Computed values

bare Co(0001) surface, surface Co atom (bonded to 9 Co, and to C of the adsorbate; 0.1 Å above the adsorbate-free surface's top heavy atom; one of 3 alike) beside reacted CF2 (split into CF (on Co) and F (on Co)), coverage 1.19 per nm² by RPBE ΔSCF on r2SCAN+rVV10 geometries (remark: its lab check passed, but had no case like this; its calibration, in a metal, may not carry over; other products may be lower; about the mean of a spin-split line) => core-level Co 2p3/2 binding energy (from the Fermi level, calibrated to one measured line) 778.26 eV
hydroxylated α-cristobalite SiO₂(101) (single silanols, 4.9 OH/nm²), band of the bend of OH bonded to Si (mixed with the Si-O stretch of OH bonded to Si; bend of CH bonded to two C and Hf; one mode per cell) at the reacting site after the step O-H* + HfCp2Me2 → O-Hf(C5H5)2Me* + CH4, 1.6 nm² cell by r2SCAN+rVV10 (remark: not checked against measurements; the product may have lower forms) => infrared intensity (per cell, field normal to the surface) 150 km/mol
monoclinic O₂Zr (space group P2₁/c), C_O–C_O, charge +1, spin 1/2, on the O site with 3 Zr at a mean 2.09 Å and the O site with 3 Zr at a mean 2.09 Å, about C1 symmetry, nucleus: Zr with 6 O at 2.06 to 2.22 Å and 1 C at 2.38 Å, 2.38 Å from the atom with the most spin by DD-PBE0 on HSE06 geometries (remark: hardly checked against measurements for such a metal; the orbital term is left out, and may be large; the isotropic part lacks core polarization) => axial ⁹¹Zr hyperfine coupling b (A∥ = a + 2b) -2.65 MHz
Re grain-boundary diffusion in the (11-22)[1-100] symmetric tilt GB of HCP Ru by DFT (PBEsol) (remark: the same calculation in r2SCAN missed its lab check) => activation energy including any defect formation (along [1-100]) 4.71 eV, activation energy including any defect formation (along [11-2-3]) 3.77 eV, activation energy in the easiest direction minus the bulk's -1.83 eV, activation energy in the easiest direction minus the bulk's, plus the segregation energy -1.88 eV
hafnium zirconium oxide (HfZrO₄) (space group Pc), Si_Hf–W_Hf, polar orthorhombic phase, Hf and Zr in alternate (001) planes, charge 0, spin 1, about C1 symmetry, nucleus: Zr with 7 O at 2.11 to 2.30 Å, 3.36 Å from the atom with the most spin by r2SCAN on HSE06 geometries (remark: hardly checked against measurements for such a metal; the isotropic part is numerically unsure by about 3 MHz; the isotropic part lacks core polarization; in a test radical the isotropic part was over 25% off the all-electron value) => isotropic ⁹¹Zr hyperfine coupling a -4.30 MHz
Si(100)-(2×1), with one F on each dimer atom, F atom (bonded to Si of the surface; one of 2 alike) of reacted SF6 (split into F4S (with no bond to the surface) and 2 × F (on Si)), coverage 0.85 per nm² by r2SCAN+rVV10 (remark: other products may be lower) => bond length F-Si (to the surface) 1.58 Å, height above the adsorbate-free surface's top heavy atom 0.0 Å
LiNbO3-type LiO₃Ta, Sc_Ta center by hybrid DFT (HSE06) (remark: this charge state isn't settled) => distance from the Sc atom to its nearest neighbour, O (charge -2) 2.03 Å, displacement of the Sc atom from the lattice site (charge -2) 0.02 Å
bare α-Al2O3(0001), reaction Al* + 2 Zn(CH3)2(g) → [2 Zn in Al's place, with 1 CH3 adsorbed]* + Al(CH3)3(g) at a top Al atom (originally bonded to 3 O), 1.37 nm² cell by HSE06-D3(BJ)//r2SCAN+rVV10 (remark: not checked against measurements) => reaction energy of the conversion 0.93 eV
layered hexagonal (held flat) GaN with Mg on 16.7% of the cation sites and Si on 16.7% of the cation sites, clamped to the wurtzite phase's (0001) plane at 0% biaxial strain, one quasi-random Ga32Mg8Si8N48 cell by DFT (LDA) (remark: not checked against measurements) => lattice constant a 3.143 Å, lattice constant c 4.855 Å
β-Ga₂O₃ (space group C2/m), Na_Ga center, on the Ga site with 6 O neighbours at a mean 2.00 Å, net spin 1 μB at charge -1 and 0 μB at charge -2 by HISS (remark: the host also self-traps holes; from an extrapolated curve; such barriers missed their lab check, and real ones can be far lower) => classical capture barrier from the configuration-coordinate curves (hole capture at charge -2) 0.12 eV
SiH₃CH₃ on Si-precovered (15.6 nm⁻²), Si-terminated NiSi₂(111), 1.15 nm² cell by rev-vdW-DF2 => C-H bond length within the adsorbate 1.10 Å, C-Si bond length within the adsorbate 1.88 Å, longest Si-H bond length within the adsorbate 1.50 Å
La/Nb co-substituted Pca2₁ HfO₂ (La on 6.25% of cation sites, Nb on 6.25% of cation sites), clamped to the polar phase's (001) plane at +2% biaxial strain, in its own lowest orientation, one quasi-random Hf28La2Nb2O64 cell by DFT (PBEsol) (remark: not checked against measurements) => energy relative to the polar Pca21 film -10.5 meV per formula unit
H₂ adsorbate on Ni₂Al₃(10-11), Al-terminated by rev-vdW-DF2 => H-H bond length within the adsorbate 0.75 Å
3C-CSi, vanadium substituting for Si, 3C polytype, charge 0, spin 1/2, about D2d symmetry, nucleus: Si with 4 C at 1.87 to 1.89 Å, 3.1 Å from the atom with the most spin, mean of 8 alike by PBEsol on HSE06 geometries (remark: not a gapped ground state in this method) => net spin on the atom (in its Voronoi cell) 0.009 electrons
amorphous In-Ga-Zn oxide (In:Ga:Zn = 5:1:6), O atom (bonded to 3 In and 1 Zn; 2.63 Å from the defect) at an O vacancy holding two H (charge +2; as one H on metal and a hydroxyl; the missing O was bonded to 4 Zn; nearest metals Zn at 1.9 Å, Zn at 1.9 Å, Zn at 2.0 Å, Zn at 2.0 Å and Ga at 3.6 Å) by DFT (r2SCAN) (remark: not checked against measurements; a learned potential made the glass; without the cell's charged background, about 0.2 eV higher per unit of positive charge; with the core hole its sign may differ) => initial-state O 1s binding-energy shift (relative to its element's mean in the defect-free film) 0.23 eV, initial-state O 1s binding-energy shift (relative to the same atom without the defect) 0.07 eV
cyclo[CCCH₂CHCCHCH₂CH](ads) on Pt(111) by rev-vdW-DF2 (remark: this method missed its lab check) => formation energy (against CH4(g) and H2(g)) 7.86 eV
interstitial C in the Ti(0001) subsurface, 1.9 C atoms/nm², most stable site up to 2.15 Å deep by rev-vdW-DF2 (remark: magnetic, but relaxed without spin) => largest displacement of a host atom 0.30 Å, strain energy of the host lattice 0.37 eV
intermediate of the SiF₃-OSi(OH)₃ + F⁻ reaction (Si–O cleavage, aqueous, SiO₂ cluster model), no further explicit waters, etchant at 1 mol/L, associative path; at this point: adduct by ωB97M-V/SMD//B3LYP-D4 => Si-O Wiberg bond order (bond to the leaving group) 0.68, intrinsic atomic orbital charge on the central Si 2.06 e, intrinsic atomic orbital charge on the leaving O -1.03 e
an O vacancy near the interface of amorphous Al2O3 on amorphous InGa3Zn2O8, 2.3 Å into the amorphous InGa3Zn2O8 from interface 2, total charge 0, reaction: the O vacancy + H2 → 2 H on its cations by hybrid DFT (HSE06) (remark: one path at one site in one model; only one step of a longer route, starting from an intermediate; not checked against measurements) => forward barrier 0.53 eV, reverse barrier 1.45 eV, reaction energy (final less initial state) -0.92 eV
amorphous In-Ga-Zn oxide (In:Ga:Zn = 1:4:1), O atom (bonded to 2 In and 2 Ga; to 1 In and 2 Ga without the defect; 3.33 Å from the defect) at an O vacancy holding one H (charge +1; as H on metal; the missing O was bonded to 1 In, 2 Ga and 1 Zn; nearest metals Ga at 1.8 Å, In at 2.3 Å, Ga at 2.8 Å, Zn at 2.9 Å and Zn at 3.2 Å) by LAK on r2SCAN geometries (remark: such values missed their lab check; a learned potential made the glass) => quadrupole coupling C_Q of ¹⁷O 3.90 MHz
Au_i in amorphous Ti₄₇N₃₃O₂₀, relaxed from the largest voids, mean over sites by PBEsol on r2SCAN geometries (remark: not checked against measurements; a learned potential made the glass) => solution energy (against bulk Au) 1.55 eV
gaseous SnClBr3, name: tribromochlorotin by binary-encounter-Bethe (BEB) theory on G0W0 levels//ωB97X-D3(BJ) (remark: not checked against measurements) => total electron-impact ionization cross section at 100 eV 17.8 Å², total electron-impact ionization cross section at 200 eV 13.2 Å², total electron-impact ionization cross section at 500 eV 7.37 Å², total electron-impact ionization cross section at 1000 eV 4.36 Å²
ZnO (space group P63mc), wurtzite structure, in compression along [2-1-10], other stresses relaxed by DFT (PBEsol) (remark: past the first instability in r2SCAN) => true compressive stress (at 26% compressive strain) 67.6 GPa, true compressive stress (at 28% compressive strain) 82.4 GPa, true compressive stress (at 30% compressive strain) 99.8 GPa
amorphous ternary oxide containing gallium and zinc in a mole ratio of 5 to 1, Zn atom (bonded to 5 O; 3.63 Å from the defect) at an O vacancy holding one H (charge +1; as H on metal; the missing O was bonded to 3 Ga; nearest metals Ga at 1.8 Å, Ga at 2.1 Å, Ga at 2.9 Å, Ga at 3.1 Å and Ga at 3.7 Å) by DFT (r2SCAN) (remark: not checked against measurements; a learned potential made the glass; includes a lasting rearrangement of the glass; without the cell's charged background, about 0.2 eV higher per unit of positive charge; with the core hole its sign may differ) => initial-state Zn 1s binding-energy shift (relative to its element's mean in the defect-free film) 0.13 eV, initial-state Zn 1s binding-energy shift (relative to the same atom without the defect) -0.05 eV